bixbyite indium oxide (Ia-3), zinc interstitial defect (Zn_{i}), 1E20 defects/cc, defect charge +2, free-carrier scattering off | r2SCAN + T-matrix and Boltzmann transport (remark: this method missed its lab check on dopants that give free carriers; the defect's scattering is probably a little low) | κph at 300 K for a 20 nm phonon-boundary scattering length 3.03 W m⁻¹ K⁻¹ | κph at 300 K for a 100 nm phonon-boundary scattering length 4.40 W m⁻¹ K⁻¹ | κph at 300 K for a 1000 nm phonon-boundary scattering length 6.87 W m⁻¹ K⁻¹
CH3NC(CH2)O adsorbed on Ru(10-11) | rev-vdW-DF2 (remark: this method missed its lab check) | ΔE_form (ref. CH4(g), H2O(g), NH3(g), H2(g)) 1.86 eV
gaseous P(OH)2⁻, triplet, in loosely held pieces, anion of: dihydroxophosphorus | B2GP-PLYP-D3(BJ)//ωB97X-D3(BJ) (remark: a ground state's spin is unsure) | singlet–triplet splitting ΔEST (singlet minus triplet, no ZPE) 0.30 eV
H2O adsorbed on W(110) | rev-vdW-DF2 | minimum adsorbate–surface O–W distance 2.29 Å | O-H bond length of the adsorbed species 0.98 Å
a-Ga-Zn-O (cation ratio Ga:Zn = 1:1), O atom (neighbours Ga at 1.82 Å (which has 3 O), Zn at 1.88 Å (4 O), Zn at 1.93 Å (4 O); 3.35 Å from the defect) at an O vacancy (charge +1; the missing O was bonded to 2 Ga and 1 Zn; nearest metals Ga at 1.8 Å, Zn at 2.1 Å, Ga at 2.6 Å, Zn at 3.2 Å and Ga at 3.5 Å) | LAK on r2SCAN geometries (remark: not checked against measurements; a learned potential made the glass; this form is never the stable one in HSE06) | Fermi contact coupling A_iso of ¹⁷O -51.6 MHz | smallest-magnitude principal value of the ¹⁷O hyperfine tensor -40.2 MHz | principal value of A(¹⁷O) with the second-largest magnitude -40.3 MHz | principal ¹⁷O hyperfine coupling constant of largest magnitude -74.3 MHz
4H-polytype SiC, (0001) surface with bilayer steps, remaining dangling bonds terminated by H, reaction GeH4(g) → GeH3* + H* (dissociative adsorption; GeH3 goes to the C atom and H to the Si atom) at an atom of a step's edge and a top atom bonded to it (bare C and bare Si), surface supercell of 2.62 nm² | ωB97M-V//r2SCAN+rVV10 (remark: not checked against measurements) | adsorption energy before reaction (negative if bound) -0.50 eV | overall reaction energy, from the separated reactants to the product -2.62 eV | product energy referenced to the separated reactants, at the energetically preferred site found -3.14 eV
C (carbon) (Fd-3m), substitutional copper (Cu_{C}), net spin moment: 3 μB for charge 0, 2 μB for charge -1 | HISS (remark: such values missed their lab check) | vertical emission energy for radiative electron capture at charge state 0 2.80 eV | vertical photoionization energy for electron emission from charge state -1 3.17 eV | vertical photoluminescence energy for hole capture at charge -1 2.85 eV | vertical optical transition energy for hole ionization at q = 0 3.22 eV
CH3C on Al-terminated Al3Ti(110) | optB88-vdW//rev-vdW-DF2 (remark: the same calculation in rev-vdW-DF2 missed its lab check) | energy of formation from CH4(g) and H2(g) 1.82 eV
β-gallium oxide (C2/m), tellurium substitutional on oxygen (Te_{O}), O site with 3 Ga ligands, mean bond length 1.91 Å, net spin moment 1 μB when the charge is +3 and 0 μB when it is +2 | DD-r2SCAN (remark: one charge is never the lowest (negative U); such barriers missed their lab check, and real ones can be far lower) | classical electron capture barrier at charge +3 from the configuration coordinate diagram 1.27 eV | Marcus barrier for conduction-band electron capture by the +3 charge state 1.07 eV
clean platinum (111) surface, reaction Hf(NMe2)4 → C8H23HfN4* + H* (by C-H scission; Hf(NMe2)4 = tetrakis(dimethylamido)hafnium) at a full inhibitor layer of butanethiol (bound by BuSH → C4H9S* + ½ H2; 5.4 per nm²), less one molecule per cell,, A = 1.67 nm², P = 10 Pa | transition-state theory on optB88-vdW//r2SCAN+rVV10 (remark: not checked against measurements; a product has no bond to the surface, and might desorb; an unconfirmed saddle; assumes that the H is carried off; with estimated vibrations) | log10 of net reaction events per site per second at 150 °C, disregarding competing reactions -14.6 | log10 of net reaction events per site per second at 250 °C, disregarding competing reactions -13.0 | log10 of net reaction events per site per second at 350 °C, disregarding competing reactions -11.9
diamond-cubic germanium (Fd-3m), tin-hydrogen pair (Sn_{Ge}–H_{i}), net spin moment: 1 μB for charge 0, 0 μB for charge -1 | DD-r2SCAN (remark: one charge is never the lowest (negative U); such values missed their lab check) | vertical emission energy for radiative electron capture at charge state 0 0.38 eV | vertical photoionization energy for electron emission from charge state -1 0.57 eV | vertical photoluminescence energy for hole capture at charge -1 0.14 eV | vertical optical transition energy for hole ionization at q = 0 0.33 eV
aqueous-phase ligand substitution ([TaO(OH)4(H2O)]⁻ + Cl⁻ + H⁺ ⇄ [TaOCl(OH)3(H2O)]⁻ + H2O) | r2SCAN-D4/SMD//B3LYP-D4 with no outer waters and a literature proton hydration energy (remark: not checked against measurements, and ωB97M-V/SMD's mean absolute error on binding constants is 8.1 log units) | log K at 25 °C 10.8
wurtzite aluminum nitride (P63mc), zinc-hydrogen pair (Zn_{Al}–H_{i}), ground-state configuration in each charge state | HSE06 (remark: not checked against measurements) | change in defect formation energy at -1.5% volumetric strain under hydrostatic deformation, charge state +1, Fermi level at the VBM 176 meV | change in defect formation energy at +1.5% volumetric strain under hydrostatic deformation, charge state +1, Fermi level at the VBM -173 meV | ΔE_form (-2% biaxial strain, (001) plane, q = +1, EF at VBM) 24 meV | strain-induced shift in formation energy for the lowest-energy defect orientation, uniaxial stress along [100], -1% strain, q = +1, EF = E_VBM -29 meV | strain-induced shift in formation energy for the lowest-energy defect orientation, uniaxial stress along [100], +1% strain, q = +1, EF = E_VBM -43 meV
HCOOH(ads) → CHOH(ads) + O(ads) on the Ir(211) surface | RPBE//rev-vdW-DF2 (remark: not checked against measurements) | ΔE_rxn (species adsorbed separately) -0.49 eV
antipolar orthorhombic (Pbca) ZrO2 doped with 6.25 cat.% Gd, charge-compensated by oxygen vacancies on 1.56% of the O sites, -2% biaxial strain relative to the polar phase's (111) plane, lowest-energy orientation for this phase, one Zr30Gd2O63 SQS cell | r2SCAN (remark: not checked against measurements; the polar phase is strongly distorted) | ΔE relative to the polar Pca2_1 film -1.0 meV per formula unit
N dangling bond with three Ga back bonds close to the interface of Al2O3 on (0001) GaN, 1.0 Å into the GaN from interface 2, the N face, (000-1), of GaN against Al2O3, total charge +1, reaction: among the atoms of N-H + H on an anion, a step that breaks N-H, O-H, Al-O, Al-O and Al-O and forms N-H, O-Al and O-H | HSE06 + transition-state theory with a kT/h prefactor (remark: one path at one site in one model; a more direct path may be much lower; more than one step, with one saddle converged; the reactants have a lower arrangement; not checked against measurements) | lg(kf/s⁻¹), ZPE-corrected, at 125 °C 3.8 | lg(kf/s⁻¹), ZPE-corrected, at 400 °C 7.8
vacancy-compensated Cd-doped Hf0.5Zr0.5O2 (monoclinic, P21/c) with 9.38% Cd on cation sites and 4.69% vacancies on O sites, unstressed, disorder represented by a single Zr15Hf14Cd3O61 quasirandom cell | HSE06 | tr(ε^S)/3 (static, relative) 18.7 | minimum principal static dielectric constant (clamped, constant strain) 16.6 | intermediate principal value of the clamped static dielectric tensor 19.0 | highest principal static k value at fixed strain 20.4
initially bare wurtzite ZnO(10-10), after adsorbing 8.9 H per nm², 1.34 nm² cell | HSE06//r2SCAN+rVV10 | shift of the vacuum level from the unmodified surface, relative to the potential deep in the slab 0.66 eV
substitutional Mo at a top-layer Al site of the Al/Sc-terminated Al3Sc(111) surface | rev-vdW-DF2 (remark: this method missed its lab check on pure metals) | reaction energy ΔE for host + Mo(s) → Mo-substituted host + Al(s) 1.75 eV | energy change on moving the impurity to this site from an equivalent site 4.9 Å below the surface 0.69 eV
1L-NbOBr2 in the NbOI2-type phase, in a form with no polar shift, on the polar form's lattice | PBEsol (remark: not checked against measurements) | energy referenced to the polar configuration 19.56 meV per 8-atom cell
unimolecular decomposition of the free B2Cl4 cation to Cl + BCl2BCl⁺, parent molecule: diboron tetrachloride | ωB97M-V//ωB97X-D3(BJ) (remark: not checked against measurements) | ΔE of dissociation at 0 K 2.33 eV
Al3 Pd2 (P-3m1), missing aluminum atom (v_{Al}) | PBEsol (remark: the same calculation in r2SCAN missed its lab check on diffusion in compounds) | Em in the basal plane 1.01 eV | activation enthalpy of diffusion perpendicular to c, ΔHf + ΔHm, at stoichiometry and 300 °C 3.10 eV | migration barrier along c 1.00 eV | activation enthalpy for diffusion parallel to c, ΔHf + ΔHm, at stoichiometry and 300 °C 3.09 eV
a-HfO2/a-SiO2 interface with a nearby oxygen vacancy, 5.5 Å into the amorphous HfO2 from interface 1, total charge +2, reaction: H in the O vacancy + H on a nearby anion → the vacancy + H2 | r2SCAN (remark: one path at one site in one model; the products have a lower arrangement; only H's modes are counted; not checked against measurements) | zero-point vibrational energy (ZPVE) correction to the forward barrier height, with H -0.108 eV | zero-point energy correction to the forward activation energy, with deuterium -0.077 eV | zero-point correction to the reverse barrier with hydrogen -0.021 eV | change in reverse barrier height due to zero-point energy, D case -0.015 eV | zero-point energy correction to the reaction energy, with hydrogen -0.088 eV | reaction-energy shift from zero-point motion for ²H -0.062 eV
hafnium atom replacing sulfur in a free-standing 2H-WS2 monolayer | dielectric-dependent range-separated hybrid r2SCAN (remark: such values missed their lab check) | (+1/0) donor level above the valence band 0.65 eV | (+1/0) donor level below the conduction band 2.28 eV | charge-state transition energy E(+1/0) on the absolute vacuum scale -5.78 eV | (0/-1) acceptor level above the valence band 3.02 eV | (0/-1) acceptor level below the conduction band -0.09 eV | charge-state transition energy E(0/-1) on the absolute vacuum scale -3.42 eV
monoclinic P21/c HfO2 co-doped with Al (3.12%) and V (3.12%) on the cation sublattice, unstressed, disorder represented by a single Hf30AlVO64 quasirandom cell | r2SCAN+rVV10 | ECN of O 3.3 | average bond length of O 2.101 Å
aqueous-phase deprotonation reaction [Mn(C3H4N2)(H2O)5]²⁺ → [Mn(C3H4N2)(OH)(H2O)4]⁺ + H⁺, ligand, in any protonation state: pyrazole | ωB97M-V/SMD//B3LYP-D4 with no outer waters and a literature proton hydration energy (remark: this method missed its lab check; the method's mean absolute error on like measurements is 4.1 log units) | ionisation constant pKa at 25 °C 8.8 | standard reaction Gibbs energy at 25 °C 50.2 kJ/mol
a-In-Ga-O (cation ratio In:Ga = 3:1), O atom (bonded to 2 In and 1 Ga; 3.11 Å from the defect) at an O vacancy (charge +2; the missing O was bonded to 2 In and 1 Ga; nearest metals In at 2.4 Å, In at 2.5 Å, Ga at 3.0 Å, In at 3.2 Å and Ga at 3.4 Å) | r2SCAN (remark: not checked against measurements; a learned potential made the glass; without the cell's charged background, about 0.2 eV higher per unit of positive charge; with the core hole its sign may differ) | O 1s XPS binding energy shift (initial-state approximation) referenced to the mean of all O sites in the defect-free film 0.04 eV | initial-state ΔBE(O 1s) vs. the same atom without the defect 0.10 eV
freestanding (001)-oriented tetragonal Hf0.5Zr0.5O2 (P42/nmc) thin film with a thickness of 8 cation layers, indexed on a 3.6 × 3.6 × 5.2 Å cell, Hf and Zr in alternate planes, in-plane lattice relaxed, with areas as cut, bare | r2SCAN+rVV10 (remark: not checked against measurements; the film left that phase as it relaxed, and what it became depends on the search) | mean d(M–O_2c) at the surface 1.98 Å | average net atomic charge (Bader) of surface oxygen with 2 cation neighbors -1.24 e | mean d(M–O_4c) at the surface 2.22 Å | average net atomic charge (Bader) of surface oxygen with 4 cation neighbors -1.36 e
monoclinic (P21/c) ZrO2 with Sc on 6.25% of the cation sites and compensating vacancies on 1.56% of the O sites, clamped to the polar phase's (111) plane at 0% biaxial strain, in its own lowest orientation, one quasi-random Zr30Sc2O63 cell | HSE06 on r2SCAN+rVV10 geometries (remark: not checked against measurements; the monoclinic phase is strongly distorted) | ΔE relative to the polar Pca2_1 film 16.7 meV per formula unit
bare Si(100), with buckled dimers (p(2×2)), band of the antisymmetric C-H stretch of CH3 bonded to N (the lower in wavenumber of 2 such; one mode per cell) at the reacting site after the step Hf(NEtMe)4 → Hf(NEtMe)3* + NEtMe*, 1.2 nm² cell | rev-vdW-DF2 (remark: the product may have lower forms) | harmonic wavenumber 2922 cm^-1
Ni2Al3 (P-3m1), Si on Ni's site | RPBE (remark: not checked against measurements) | formation energy relative to the most stable Si site in the extreme Ni-rich limit, where a native defect has zero formation energy 1.43 eV | formation energy relative to the most stable Si site in the extreme Al-rich limit, where a native defect has zero formation energy 0.00 eV | formation energy relative to the most stable Si site, at the midpoint of the chemical potential range 0.68 eV
isolated Nb⁰–Ba⁰ atom pair, zero of energy at infinitely separated atoms, lowest electronic state obtained | scalar-relativistic LDA (remark: not checked against measurements) | pair potential V(r) at r = 0.35 Å 8628.0 eV | pair potential V(r) at r = 0.4 Å 5933.1 eV | pair potential V(r) at r = 0.45 Å 4268.0 eV | pair potential V(r) at r = 0.5 Å 3166.7 eV | pair potential V(r) at r = 0.6 Å 1808.4 eV | pair potential V(r) at r = 0.7 Å 1046.8 eV